Relaxed structures from a DFT study of a Si dangling bond (backed by three Si) near the interface of HfO2 on Si(001)

They can include metastable forms and reference structures, such as a clean host or a free molecule. Learned potentials proposed many of the starting structures, and made any amorphous part.

A reaction's end (H7Hf39NO90Si104), relaxed in r2SCAN:
241
Lattice="10.8885 0 0 0 10.8885 0 -0.3885 -0.5417 31.6355" pbc="T T T"
O 1.334 9.33 0.154
O 1.206 4.133 0.261
Si 7.641 8.361 0.366
Si 0.168 10.463 0.402
Si 5.361 10.692 0.424
Si 2.418 3.054 0.527
Si -0.006 5.17 0.65
Si 7.454 3.158 0.722
Si 5.835 4.953 0.717
Si 2.398 8.199 0.678
Si 1.251 1.294 1.669
Si 9.332 9.452 1.681
Si 6.547 1.314 1.83
Si 9.316 3.999 1.913
Si 3.985 4.08 1.92
Si 6.708 6.772 1.885
Si 3.937 9.475 1.872
Si 1.154 6.724 1.965
Si 8.023 -0.045 3.099
Si 10.739 2.578 3.135
Si 2.562 -0.008 3.168
Si 5.295 8.099 3.219
Si 10.636 8.128 3.191
Si 5.23 2.632 3.274
Si 2.599 5.417 3.265
Si 8.065 5.446 3.284
Si 9.369 1.274 4.53
Si 1.205 3.988 4.522
Si 1.168 9.496 4.51
Si 6.679 9.488 4.518
Si 3.89 1.288 4.62
Si 6.642 4.036 4.563
Si 3.928 6.777 4.615
Si 9.397 6.776 4.646
Si 5.306 -0.071 5.911
Si 10.712 -0.066 5.916
Si 2.54 2.667 5.945
Si 8.02 2.659 5.894
Si 5.284 5.387 5.944
Si 10.773 5.37 5.919
Si 2.533 8.141 5.908
Si 8.001 8.139 5.936
Si 1.178 1.301 7.281
Si 6.659 1.3 7.278
Si 3.918 4.024 7.306
Si 9.383 4.02 7.258
Si 1.222 6.742 7.295
Si 6.648 6.765 7.282
Si 3.924 9.471 7.264
Si 9.368 9.473 7.308
Si 2.567 -0.053 8.611
Si 5.294 2.654 8.649
Si 10.726 2.671 8.64
Si 8.029 5.395 8.604
Si 5.266 8.103 8.634
Si 10.731 8.095 8.649
Si 8.006 -0.057 8.668
Si 2.574 5.389 8.679
Si 3.906 1.289 10
Si 9.381 1.318 10.009
Si 1.197 4.012 10.026
Si 6.677 4.048 9.968
Si 3.954 6.742 10.035
Si 9.375 6.721 10.008
Si 1.234 9.464 9.977
Si 6.613 9.459 10.008
Si -0.108 -0.047 11.325
Si 8.033 2.715 11.342
Si 7.962 8.054 11.337
Si 5.239 -0.072 11.376
Si 2.565 2.647 11.386
Si 5.327 5.362 11.374
Si 10.738 5.376 11.396
Si 2.582 8.118 11.362
Si 6.591 1.395 12.623
Si 9.362 9.462 12.566
Si 3.95 4.006 12.726
Si 1.255 6.738 12.717
Si 1.225 1.277 12.776
Si 9.384 4.024 12.788
Si 6.654 6.696 12.791
Si 3.907 9.442 12.793
Si 8 0.008 13.8
Si 10.685 8.11 13.935
Si -0.101 2.672 14.141
Si 5.282 2.66 14.136
Si 2.665 5.394 14.096
Si 5.242 8.024 14.136
Si 2.561 -0.074 14.196
Si 8.018 5.34 14.202
Si 6.713 9.536 15.139
Si 9.257 1.29 15.285
Si 9.526 6.706 15.412
Si 1.101 9.382 15.397
Si 1.352 4.01 15.482
Si 3.997 1.245 15.581
Si 6.604 4 15.601
Si 3.909 6.716 15.64
Si 8.152 8.289 16.419
Si 10.324 10.574 16.553
Si 0.442 5.786 16.675
Si 5.619 -0.057 16.753
Si 7.715 2.282 16.763
Si 2.013 7.743 16.799
Si 2.941 2.918 16.884
Si 5.14 5.188 17.081
O 9.187 9.449 17.217
O 6.696 1.078 17.316
O 7.019 7.601 17.325
H 2.909 8.73 17.55
O 4.042 3.988 17.576
O 10.581 0.387 18.035
H 8.424 2.824 17.95
O 5.118 9.875 18.011
O 0.002 5.38 18.199
O 2.339 2.319 18.287
H -0.127 7.842 18.275
N 0.866 8.022 18.386
O 5.725 5.745 18.52
H 1.013 8.99 18.709
Hf 5.967 7.979 18.984
H 1.139 7.434 19.171
Hf 9.164 10.272 19.325
O 7.68 8.992 19.402
Hf 0.973 1.418 19.459
O 3.893 7.882 19.588
O 1.661 10.319 19.57
Hf 3.691 10.002 19.69
O 10.543 2.841 19.779
O 8.583 6.174 19.839
O 8.049 0.939 19.894
O 4.309 1.077 19.914
Hf 10.098 4.859 19.944
O 5.951 3.027 20.043
Hf 3.913 3.189 20.185
Hf 6.812 4.969 20.435
O 10.054 8.802 20.36
O 2.463 4.587 20.476
O 8.485 3.795 20.653
O 6.49 7.127 20.721
O 5.458 9.755 20.662
O 10.464 0.405 20.795
Hf 6.213 0.933 20.788
O 2.063 1.998 21.063
O 4.801 5.078 21.052
Hf 3.356 6.641 21.163
Hf 8.328 7.87 21.177
Hf 9.191 2.035 21.398
O 0.319 5.307 21.523
O 1.499 7.677 21.54
Hf 0.838 9.631 21.53
O 2.936 10.102 21.634
O 7.621 9.926 21.887
O 7.295 1.97 22.2
O 4.026 2.907 22.227
Hf 1.647 3.843 22.277
O 9.126 6.4 22.424
O 4.42 7.696 22.358
O 6.889 4.968 22.493
O -0.242 2.863 22.563
O 5.226 0.513 22.661
Hf 3.18 0.899 22.75
Hf 5.682 9.164 22.774
O 3.023 5.458 22.936
O 10.216 8.786 22.912
Hf 0.151 6.796 22.996
Hf 5.006 4.549 23.223
O 7.396 7.994 23.239
O 1.084 -0.183 23.272
O 9.219 0.799 23.408
O 2.027 2.305 23.681
Hf 8.616 9.786 23.725
Hf 7.827 6.035 24.021
Hf 0.199 1.529 24.103
Hf 6.778 1.516 24.112
O 0.852 5.078 24.054
O 1.644 7.768 24.333
O 5.959 3.269 24.409
O 6.669 10.383 24.431
O 3.299 -0.212 24.506
O 5.723 6.018 24.515
O 9.932 6.686 24.842
O 4.958 8.625 24.77
Hf 2.611 6.027 24.955
O 3.658 4.276 25.097
O 8.54 4.447 25.22
Hf 1.653 9.608 25.279
O 5.139 1.36 25.623
O 0.258 2.902 25.554
O 8.851 9.648 25.715
O 0.718 0.434 25.8
O 7.996 1.543 25.775
Hf 10.513 4.842 25.775
O 7.649 7.079 25.836
Hf 4.771 10.303 25.919
Hf 5.672 7.283 26.1
Hf 4.388 3.03 26.411
O 3.66 6.863 26.492
O 1.408 5.701 26.551
Hf 9.406 7.802 26.575
O 0.344 8.74 26.728
O 3.042 9.519 26.798
Hf 7.805 3.312 26.865
O 5.949 4.215 26.899
O 6.225 9.223 27.06
Hf 8.009 -0.111 27.327
O 2.513 2.721 27.348
Hf 0.483 1.854 27.373
O 9.781 3.413 27.367
O 9.889 6.023 27.516
O 9.819 0.527 27.876
O 4.492 0.338 27.961
O 7.097 1.721 28.033
Hf 2.351 6.7 28.131
O 6.122 6.754 28.11
O 8.898 8.926 28.221
O 1.434 0.247 28.558
O 3.686 5.309 28.679
Hf -0.07 9.747 28.695
O 4.741 2.972 28.762
O 7.832 4.346 28.753
Hf 3.12 9.956 28.833
Hf 5.865 4.912 28.888
Hf 10.102 4.656 29.028
O 1.634 8.489 29.005
O 0.539 3.003 29.1
O 6.931 -0.427 29.203
Hf 2.517 3.642 29.162
O 1.21 5.395 29.184
O 4.359 8.436 29.226
Hf 6.349 8.495 29.185
Hf 5.637 1.187 29.294
O 7.482 7.344 30.47
O 10.217 10.244 30.525
O 4.419 -0.047 30.647
O 2.794 2.422 30.727
O 5.357 4.859 30.8
H 7.269 2.28 30.874
O 9.782 5.122 30.925
H 2.66 6.983 31.154
O 6.085 8.999 31.561

A reaction's end (H7Hf39NO90Si104), relaxed in r2SCAN:
241
Lattice="10.8885 0 0 0 10.8885 0 -0.3885 -0.5417 31.6355" pbc="T T T"
O 1.337 9.35 0.156
O 1.2 4.15 0.27
Si 7.647 8.38 0.378
Si 0.165 10.477 0.399
Si 5.369 10.71 0.423
Si 2.408 3.069 0.54
Si 10.873 5.187 0.645
Si 7.454 3.177 0.727
Si 5.836 4.971 0.718
Si 2.4 8.218 0.678
Si 1.24 1.311 1.673
Si 9.333 9.474 1.689
Si 6.545 1.335 1.835
Si 9.311 4.022 1.919
Si 3.981 4.103 1.919
Si 6.703 6.793 1.888
Si 3.936 9.498 1.87
Si 1.147 6.746 1.958
Si 8.022 -0.02 3.102
Si 10.733 2.601 3.139
Si 2.56 0.014 3.165
Si 5.29 8.123 3.219
Si 10.636 8.15 3.192
Si 5.227 2.657 3.273
Si 2.594 5.442 3.262
Si 8.06 5.47 3.286
Si 9.363 1.301 4.533
Si 1.199 4.015 4.52
Si 1.165 9.522 4.508
Si 6.674 9.515 4.518
Si 3.883 1.315 4.616
Si 6.636 4.063 4.563
Si 3.92 6.805 4.613
Si 9.392 6.803 4.644
Si 5.3 -0.042 5.907
Si 10.709 -0.038 5.913
Si 2.534 2.695 5.942
Si 8.013 2.689 5.895
Si 5.278 5.416 5.94
Si 10.767 5.399 5.917
Si 2.526 8.171 5.907
Si 7.996 8.168 5.934
Si 1.172 1.331 7.277
Si 6.649 1.331 7.276
Si 3.91 4.055 7.301
Si 9.376 4.052 7.255
Si 1.212 6.776 7.292
Si 6.642 6.795 7.278
Si 3.916 9.504 7.26
Si 9.361 9.503 7.303
Si 2.561 -0.019 8.609
Si 5.286 2.688 8.645
Si 10.719 2.702 8.632
Si 8.022 5.428 8.602
Si 5.259 8.137 8.626
Si 10.721 8.129 8.649
Si 7.999 -0.024 8.66
Si 2.566 5.424 8.67
Si 3.897 1.329 9.998
Si 9.371 1.353 10
Si 1.188 4.048 10.013
Si 6.667 4.083 9.965
Si 3.943 6.779 10.024
Si 9.363 6.756 10.008
Si 1.223 9.502 9.973
Si 6.604 9.494 9.997
Si -0.119 -0.004 11.319
Si 8.026 2.75 11.335
Si 7.944 8.091 11.333
Si 5.24 -0.031 11.364
Si 2.554 2.693 11.378
Si 5.313 5.401 11.365
Si 10.731 5.407 11.387
Si 2.574 8.155 11.353
Si 6.589 1.432 12.62
Si 9.345 9.503 12.551
Si 3.942 4.047 12.722
Si 1.25 6.768 12.705
Si 1.207 1.336 12.766
Si 9.374 4.061 12.782
Si 6.633 6.732 12.789
Si 3.898 9.491 12.772
Si 7.999 0.049 13.801
Si 10.665 8.135 13.902
Si 5.279 2.704 14.125
Si 2.655 5.431 14.102
Si 5.236 8.09 14.127
Si 2.565 -0.005 14.159
Si -0.114 2.724 14.152
Si 8.003 5.372 14.19
Si 6.709 9.584 15.142
Si 9.256 1.323 15.296
Si 1.101 9.43 15.317
Si 9.479 6.761 15.394
Si 1.322 4.082 15.505
Si 3.99 1.308 15.564
Si 6.61 4.025 15.596
Si 3.959 6.741 15.646
Si 8.134 8.335 16.432
Si 10.338 10.596 16.542
Si 1.973 7.646 16.558
Si 0.354 5.86 16.689
Si 5.587 -0.039 16.75
Si 7.696 2.293 16.78
Si 2.921 2.98 16.899
Si 5.177 5.206 17.108
O 9.197 9.483 17.196
O 6.66 1.1 17.315
O 7.011 7.637 17.333
H 2.851 0.233 17.52
H 2.512 10.454 17.507
O 4.044 4.039 17.551
O 10.645 0.391 18.014
H 8.396 2.84 17.968
O 5.068 9.852 17.965
O 0.04 5.483 18.234
N 1.992 8.37 18.171
O 2.342 2.387 18.31
H 1.111 8.848 18.333
O 5.776 5.737 18.538
H 2.041 7.653 18.884
Hf 6.014 7.999 19.05
Hf 9.233 10.259 19.318
O 7.747 8.983 19.418
Hf 0.987 1.439 19.491
O 3.995 7.796 19.647
Hf 3.62 9.918 19.649
O 1.614 10.392 19.731
O 10.554 2.865 19.779
O 8.592 6.169 19.839
O 8.056 0.906 19.864
O 4.288 1.017 19.907
O 5.956 2.994 20.014
Hf 10.12 4.883 19.959
Hf 3.936 3.143 20.223
O 10.14 8.765 20.3
Hf 6.829 4.958 20.445
O 2.491 4.555 20.509
O 8.498 3.795 20.644
O 5.464 9.704 20.586
Hf 6.212 0.867 20.749
O 10.431 0.414 20.8
O 6.546 7.127 20.773
O 2.084 1.993 21.089
O 4.828 5.036 21.076
Hf 3.369 6.581 21.194
Hf 8.405 7.863 21.184
Hf 9.176 2.024 21.385
O 0.344 5.281 21.545
Hf 0.86 9.586 21.521
O 1.53 7.642 21.581
O 2.992 10.022 21.651
O 7.612 9.895 21.883
O 7.279 1.934 22.163
O 4.084 2.842 22.253
Hf 1.65 3.807 22.297
O 9.143 6.35 22.421
O 4.446 7.624 22.39
O 6.911 4.941 22.502
O 5.245 0.441 22.638
O -0.243 2.83 22.566
Hf 3.203 0.843 22.741
Hf 5.692 9.107 22.743
O 10.168 8.734 22.857
O 3.047 5.395 22.963
Hf 0.164 6.766 23.01
Hf 5.042 4.499 23.245
O 1.074 -0.238 23.276
O 7.422 7.971 23.26
O 9.192 0.785 23.415
O 2.035 2.251 23.679
Hf 8.608 9.759 23.728
Hf 7.838 6.016 24.019
Hf 0.201 1.487 24.095
Hf 6.798 1.483 24.083
O 0.864 5.043 24.066
O 6.058 3.258 24.421
O 1.647 7.727 24.354
O 6.672 10.354 24.442
O 3.3 -0.252 24.501
O 5.73 5.988 24.526
O 9.941 6.663 24.846
O 4.971 8.596 24.762
Hf 2.63 5.98 24.964
O 3.683 4.222 25.119
O 8.556 4.429 25.214
Hf 1.663 9.576 25.284
O 0.257 2.864 25.548
O 5.124 1.348 25.573
O 8.873 9.62 25.712
O 0.722 0.4 25.802
O 7.999 1.508 25.772
Hf 10.518 4.807 25.775
O 7.655 7.047 25.851
Hf 4.796 10.283 25.893
Hf 5.677 7.26 26.1
Hf 4.374 2.975 26.447
O 3.664 6.833 26.5
O 1.418 5.653 26.554
Hf 9.411 7.774 26.579
O 0.357 8.705 26.745
Hf 7.789 3.291 26.829
O 3.066 9.491 26.793
O 5.931 4.186 26.907
O 6.24 9.211 27.056
Hf 8.012 -0.127 27.314
Hf 0.475 1.827 27.37
O 2.499 2.694 27.364
O 9.767 3.379 27.357
O 9.897 5.993 27.514
O 4.497 0.345 27.937
O 9.822 0.496 27.877
O 7.092 1.708 28.016
Hf 2.33 6.669 28.128
O 6.12 6.739 28.116
O 8.899 8.898 28.224
O 1.437 0.223 28.557
O 7.828 4.331 28.738
O 3.671 5.294 28.695
Hf -0.064 9.722 28.698
O 4.731 2.957 28.779
Hf 3.133 9.937 28.81
Hf 5.86 4.896 28.881
Hf 10.073 4.624 29.021
O 1.654 8.468 29.01
O 0.519 2.979 29.102
O 6.944 -0.433 29.198
Hf 2.494 3.629 29.172
O 1.192 5.373 29.189
Hf 6.38 8.487 29.179
Hf 5.641 1.174 29.285
O 4.399 8.461 29.253
O 7.501 7.357 30.489
O 10.21 10.243 30.521
O 4.434 -0.025 30.651
O 2.779 2.422 30.742
O 5.37 4.87 30.8
H 7.276 2.299 30.882
O 9.766 5.118 30.918
H 2.664 6.997 31.158
O 6.099 9.02 31.579

A reaction's end (H7Hf39NO90Si104), relaxed in r2SCAN:
241
Lattice="10.8885 0 0 0 10.8885 0 -0.3885 -0.5417 31.6355" pbc="T T T"
O 1.334 9.329 0.154
O 1.206 4.133 0.261
Si 7.641 8.361 0.366
Si 0.168 10.462 0.402
Si 5.361 10.692 0.424
Si 2.418 3.054 0.527
Si -0.006 5.17 0.65
Si 7.454 3.159 0.722
Si 5.835 4.953 0.717
Si 2.398 8.199 0.677
Si 1.25 1.294 1.669
Si 9.332 9.452 1.681
Si 6.547 1.314 1.83
Si 9.316 3.999 1.913
Si 3.985 4.08 1.92
Si 6.708 6.772 1.885
Si 3.937 9.475 1.872
Si 1.154 6.724 1.964
Si 8.023 -0.045 3.099
Si 10.739 2.578 3.135
Si 2.562 -0.008 3.168
Si 5.295 8.099 3.219
Si 10.637 8.128 3.191
Si 5.23 2.632 3.273
Si 2.6 5.417 3.265
Si 8.065 5.446 3.284
Si 9.369 1.274 4.53
Si 1.205 3.988 4.522
Si 1.168 9.496 4.51
Si 6.679 9.488 4.518
Si 3.889 1.288 4.62
Si 6.642 4.036 4.563
Si 3.928 6.777 4.615
Si 9.397 6.776 4.645
Si 5.306 -0.071 5.911
Si 10.712 -0.066 5.916
Si 2.539 2.667 5.945
Si 8.02 2.659 5.894
Si 5.284 5.387 5.944
Si 10.773 5.37 5.919
Si 2.532 8.141 5.908
Si 8.001 8.139 5.936
Si 1.178 1.301 7.281
Si 6.659 1.3 7.278
Si 3.918 4.024 7.306
Si 9.383 4.02 7.257
Si 1.222 6.742 7.295
Si 6.648 6.765 7.282
Si 3.924 9.471 7.264
Si 9.368 9.473 7.308
Si 2.567 -0.053 8.611
Si 5.294 2.654 8.649
Si 10.726 2.671 8.639
Si 8.029 5.395 8.604
Si 5.267 8.103 8.634
Si 10.731 8.095 8.649
Si 8.006 -0.057 8.667
Si 2.574 5.389 8.679
Si 3.906 1.289 10
Si 9.381 1.318 10.008
Si 1.196 4.012 10.026
Si 6.677 4.048 9.968
Si 3.953 6.742 10.034
Si 9.375 6.721 10.008
Si 1.234 9.464 9.977
Si 6.613 9.459 10.008
Si -0.109 -0.047 11.325
Si 8.033 2.715 11.341
Si 7.962 8.054 11.337
Si 5.239 -0.072 11.376
Si 2.565 2.647 11.386
Si 5.327 5.362 11.374
Si 10.738 5.377 11.396
Si 2.582 8.118 11.362
Si 6.591 1.395 12.623
Si 9.362 9.462 12.566
Si 3.95 4.006 12.726
Si 1.255 6.738 12.717
Si 1.225 1.277 12.777
Si 9.383 4.024 12.788
Si 6.654 6.697 12.791
Si 3.907 9.442 12.794
Si 8 0.008 13.8
Si 10.685 8.11 13.935
Si -0.102 2.672 14.142
Si 5.281 2.66 14.136
Si 2.665 5.394 14.096
Si 5.242 8.024 14.137
Si 2.56 -0.074 14.197
Si 8.018 5.34 14.202
Si 6.713 9.536 15.139
Si 9.256 1.291 15.286
Si 9.526 6.706 15.412
Si 1.101 9.381 15.398
Si 1.352 4.011 15.482
Si 3.996 1.245 15.58
Si 6.604 4.001 15.601
Si 3.908 6.716 15.64
Si 8.152 8.288 16.419
Si 10.324 10.574 16.553
Si 0.441 5.786 16.675
Si 5.618 -0.057 16.753
Si 7.714 2.282 16.763
Si 2.013 7.742 16.8
Si 2.941 2.917 16.884
Si 5.139 5.188 17.081
O 9.187 9.448 17.217
O 6.695 1.078 17.316
O 7.019 7.601 17.324
O 4.041 3.987 17.576
H 2.908 8.729 17.551
O 10.581 0.387 18.034
H 8.422 2.826 17.951
O 5.117 9.876 18.011
O 0 5.379 18.198
O 2.338 2.319 18.286
H -0.125 7.838 18.285
N 0.868 8.018 18.39
O 5.724 5.745 18.52
H 1.016 8.987 18.711
Hf 5.967 7.978 18.984
H 1.147 7.432 19.174
Hf 9.164 10.272 19.325
O 7.68 8.991 19.402
Hf 0.972 1.418 19.459
O 3.893 7.882 19.589
O 1.661 10.318 19.57
Hf 3.691 10.002 19.69
O 10.542 2.84 19.778
O 8.583 6.173 19.839
O 8.049 0.939 19.894
O 4.309 1.077 19.913
Hf 10.097 4.858 19.944
O 5.95 3.027 20.043
Hf 3.912 3.189 20.184
Hf 6.812 4.969 20.435
O 10.054 8.801 20.36
O 2.463 4.587 20.476
O 8.485 3.795 20.654
O 6.49 7.126 20.721
O 5.458 9.755 20.662
O 10.464 0.404 20.795
Hf 6.213 0.934 20.787
O 2.063 1.998 21.063
O 4.801 5.078 21.052
Hf 3.357 6.641 21.163
Hf 8.329 7.87 21.177
Hf 9.191 2.034 21.398
O 0.319 5.306 21.523
O 1.499 7.677 21.54
Hf 0.838 9.631 21.53
O 2.936 10.102 21.634
O 7.622 9.925 21.886
O 7.294 1.97 22.2
O 4.025 2.907 22.227
Hf 1.647 3.843 22.277
O 9.126 6.4 22.424
O 4.42 7.696 22.358
O 6.889 4.968 22.493
O -0.242 2.863 22.563
O 5.226 0.513 22.661
Hf 3.18 0.899 22.75
Hf 5.683 9.164 22.773
O 3.023 5.457 22.936
O 10.216 8.785 22.911
Hf 0.15 6.795 22.996
Hf 5.005 4.549 23.223
O 7.396 7.993 23.239
O 1.083 -0.183 23.272
O 9.219 0.799 23.408
O 2.026 2.304 23.681
Hf 8.616 9.786 23.725
Hf 7.827 6.034 24.021
Hf 0.199 1.528 24.103
Hf 6.778 1.516 24.112
O 0.852 5.078 24.054
O 1.644 7.768 24.333
O 5.959 3.268 24.41
O 6.669 10.383 24.43
O 3.299 -0.212 24.506
O 5.722 6.018 24.515
O 9.931 6.686 24.842
O 4.958 8.625 24.77
Hf 2.611 6.027 24.954
O 3.658 4.276 25.097
O 8.54 4.447 25.22
Hf 1.652 9.608 25.279
O 5.139 1.36 25.624
O 0.258 2.901 25.554
O 8.852 9.648 25.715
O 0.717 0.434 25.8
O 7.996 1.543 25.775
Hf 10.513 4.841 25.775
O 7.649 7.079 25.836
Hf 4.77 10.302 25.92
Hf 5.672 7.283 26.1
Hf 4.388 3.03 26.41
O 3.659 6.863 26.491
O 1.408 5.701 26.551
Hf 9.405 7.802 26.575
O 0.344 8.74 26.729
O 3.041 9.52 26.799
Hf 7.805 3.312 26.865
O 5.949 4.216 26.9
O 6.226 9.224 27.06
Hf 8.009 -0.111 27.327
O 2.513 2.72 27.348
Hf 0.483 1.854 27.373
O 9.781 3.413 27.367
O 9.888 6.023 27.516
O 9.819 0.527 27.877
O 4.492 0.338 27.962
O 7.097 1.721 28.033
Hf 2.35 6.701 28.131
O 6.121 6.754 28.109
O 8.898 8.926 28.221
O 1.434 0.247 28.558
O 3.686 5.309 28.678
Hf -0.07 9.747 28.695
O 4.741 2.972 28.762
O 7.831 4.346 28.753
Hf 3.12 9.956 28.835
Hf 5.865 4.913 28.888
Hf 10.102 4.656 29.028
O 1.634 8.489 29.005
O 0.539 3.003 29.1
O 6.931 -0.427 29.203
Hf 2.517 3.642 29.161
O 1.21 5.396 29.184
O 4.36 8.437 29.226
Hf 6.35 8.495 29.185
Hf 5.637 1.187 29.294
O 7.482 7.344 30.47
O 10.216 10.244 30.524
O 4.419 -0.046 30.647
O 2.794 2.422 30.727
O 5.357 4.86 30.8
H 7.269 2.281 30.874
O 9.782 5.123 30.925
H 2.66 6.983 31.153
O 6.085 8.999 31.561

A reaction's end (H7Hf39NO90Si104), relaxed in r2SCAN:
241
Lattice="10.8885 0 0 0 10.8885 0 -0.3885 -0.5417 31.6355" pbc="T T T"
O 1.317 9.332 0.154
O 1.19 4.136 0.266
Si 7.633 8.368 0.375
Si 0.156 10.47 0.4
Si 5.354 10.697 0.42
Si 2.405 3.063 0.532
Si 10.869 5.178 0.648
Si 7.438 3.167 0.723
Si 5.822 4.963 0.716
Si 2.385 8.205 0.677
Si 1.234 1.302 1.668
Si 9.319 9.465 1.684
Si 6.531 1.323 1.829
Si 9.299 4.011 1.911
Si 3.97 4.094 1.92
Si 6.69 6.782 1.887
Si 3.922 9.486 1.867
Si 1.138 6.734 1.964
Si 8.006 -0.034 3.099
Si 10.721 2.588 3.132
Si 2.546 0.001 3.164
Si 5.275 8.11 3.218
Si 10.62 8.138 3.19
Si 5.212 2.643 3.271
Si 2.582 5.428 3.266
Si 8.046 5.455 3.282
Si 9.349 1.288 4.528
Si 1.183 3.999 4.519
Si 1.149 9.509 4.505
Si 6.658 9.501 4.516
Si 3.868 1.3 4.614
Si 6.622 4.048 4.56
Si 3.906 6.791 4.615
Si 9.375 6.788 4.641
Si 5.282 -0.058 5.906
Si 10.692 -0.053 5.911
Si 2.518 2.677 5.94
Si 7.997 2.673 5.892
Si 5.263 5.399 5.94
Si 10.748 5.382 5.913
Si 2.508 8.155 5.907
Si 7.979 8.151 5.931
Si 1.154 1.314 7.277
Si 6.632 1.315 7.273
Si 3.894 4.037 7.299
Si 9.358 4.036 7.254
Si 1.192 6.757 7.289
Si 6.624 6.779 7.278
Si 3.897 9.488 7.259
Si 9.344 9.486 7.3
Si 2.541 -0.037 8.611
Si 5.267 2.669 8.645
Si 10.701 2.686 8.631
Si 8.002 5.411 8.602
Si 5.238 8.118 8.624
Si 10.7 8.108 8.646
Si 7.979 -0.043 8.655
Si 2.545 5.404 8.665
Si 3.878 1.31 10.001
Si 9.351 1.334 9.994
Si 1.169 4.031 10.014
Si 6.647 4.065 9.965
Si 9.341 6.739 10.011
Si 3.919 6.758 10.019
Si 1.204 9.477 9.971
Si 6.584 9.476 9.993
Si 10.743 -0.033 11.31
Si 8.007 2.73 11.332
Si 7.915 8.072 11.334
Si 5.22 -0.054 11.366
Si 2.533 2.674 11.38
Si 5.285 5.379 11.361
Si 10.713 5.391 11.389
Si 2.552 8.128 11.354
Si 6.568 1.414 12.618
Si 9.317 9.484 12.55
Si 3.916 4.033 12.728
Si 1.227 6.751 12.716
Si 1.184 1.301 12.752
Si 9.358 4.038 12.776
Si 6.592 6.717 12.786
Si 3.882 9.457 12.772
Si 7.974 0.031 13.804
Si 10.643 8.127 13.908
Si 2.539 -0.046 14.145
Si -0.132 2.683 14.137
Si 5.254 2.68 14.124
Si 2.634 5.416 14.119
Si 7.968 5.353 14.163
Si 5.195 8.055 14.154
Si 6.678 9.566 15.142
Si 9.24 1.299 15.299
Si 1.088 9.414 15.334
Si 9.436 6.737 15.366
Si 3.96 1.258 15.548
Si 1.319 4.011 15.487
Si 6.595 4.011 15.582
Si 3.894 6.733 15.702
Si 8.122 8.329 16.421
Si 10.334 10.578 16.546
Si 0.275 5.752 16.624
Si 1.804 7.58 16.586
Si 5.565 -0.036 16.744
Si 7.681 2.286 16.769
Si 2.939 2.918 16.881
Si 5.16 5.181 17.093
O 9.169 9.484 17.19
O 6.633 1.104 17.314
O 6.997 7.633 17.327
O 4.09 3.947 17.539
O 10.637 0.38 18.02
H 8.374 2.835 17.962
O 5.027 9.888 17.98
N 1.314 8.123 18.129
O -0.043 5.381 18.176
O 2.369 2.321 18.295
H 2.869 6.195 18.434
O 5.747 5.735 18.528
H 1.377 9.072 18.468
H 2.5 5.597 18.688
H 1.083 7.482 18.872
Hf 5.993 7.993 19.02
Hf 9.244 10.228 19.307
O 7.728 8.985 19.41
Hf 1.008 1.42 19.473
O 3.948 7.918 19.588
O 1.716 10.354 19.602
Hf 3.724 10.008 19.742
O 10.575 2.845 19.79
O 8.104 0.901 19.882
O 4.36 1.069 19.949
O 8.588 6.161 19.851
Hf 10.115 4.864 19.954
O 5.995 3.017 20.054
Hf 3.959 3.155 20.228
O 10.122 8.762 20.341
Hf 6.837 4.96 20.442
O 2.477 4.512 20.522
O 8.515 3.786 20.66
O 6.522 7.126 20.739
O 5.519 9.746 20.654
O 10.498 0.387 20.79
Hf 6.277 0.907 20.79
O 4.816 5.066 21.05
O 2.099 1.959 21.09
Hf 3.37 6.637 21.148
Hf 8.377 7.86 21.178
Hf 9.228 2.018 21.388
O 0.348 5.301 21.528
Hf 0.875 9.61 21.52
O 1.537 7.664 21.567
O 2.984 10.072 21.673
O 7.646 9.919 21.9
O 7.335 1.953 22.199
O 4.075 2.881 22.259
Hf 1.664 3.825 22.3
O 4.442 7.683 22.338
O 9.151 6.378 22.426
O 6.909 4.961 22.495
O -0.216 2.843 22.57
O 5.265 0.488 22.668
Hf 3.215 0.885 22.767
Hf 5.714 9.143 22.777
O 3.05 5.454 22.937
O 10.224 8.764 22.891
Hf 0.176 6.784 22.999
Hf 5.031 4.541 23.231
O 7.426 7.981 23.247
O 1.099 -0.214 23.28
O 9.247 0.782 23.41
O 2.054 2.282 23.698
Hf 8.643 9.774 23.73
Hf 7.851 6.025 24.023
Hf 0.223 1.504 24.108
Hf 6.8 1.504 24.108
O 0.875 5.063 24.06
O 1.66 7.752 24.346
O 6.007 3.266 24.413
O 6.696 10.37 24.448
O 3.315 -0.226 24.519
O 5.743 6.011 24.518
O 9.953 6.675 24.845
O 4.978 8.614 24.765
Hf 2.634 6.014 24.956
O 3.682 4.26 25.097
O 8.562 4.438 25.221
Hf 1.673 9.593 25.285
O 5.15 1.355 25.61
O 0.272 2.885 25.556
O 8.882 9.636 25.72
O 0.736 0.418 25.809
O 8.016 1.53 25.775
Hf 10.532 4.827 25.777
O 7.668 7.066 25.842
Hf 4.795 10.294 25.916
Hf 5.691 7.274 26.102
Hf 4.397 3.014 26.418
O 3.679 6.852 26.493
O 1.428 5.685 26.553
Hf 9.425 7.789 26.579
O 0.366 8.723 26.74
O 3.066 9.503 26.802
Hf 7.815 3.303 26.856
O 5.957 4.204 26.904
O 6.244 9.212 27.062
Hf 8.027 -0.122 27.324
Hf 0.495 1.843 27.375
O 2.525 2.711 27.352
O 9.79 3.399 27.367
O 9.907 6.009 27.517
O 9.834 0.515 27.878
O 4.509 0.335 27.953
O 7.109 1.712 28.027
Hf 2.361 6.693 28.129
O 6.137 6.745 28.112
O 8.914 8.913 28.225
O 1.449 0.238 28.563
O 3.696 5.302 28.677
Hf -0.055 9.736 28.701
O 4.751 2.964 28.772
O 7.843 4.337 28.751
Hf 3.136 9.949 28.83
Hf 5.877 4.904 28.888
Hf 10.111 4.644 29.027
O 1.652 8.482 29.014
O 0.549 2.995 29.101
O 6.947 -0.434 29.204
Hf 2.526 3.638 29.163
O 1.221 5.389 29.187
O 4.378 8.433 29.231
Hf 6.364 8.489 29.184
Hf 5.653 1.18 29.29
O 7.485 7.346 30.483
O 10.211 10.251 30.521
O 4.42 -0.045 30.64
O 2.79 2.429 30.738
O 5.357 4.867 30.799
H 7.257 2.29 30.876
O 9.777 5.128 30.919
H 2.648 6.985 31.157
O 6.082 9.006 31.568
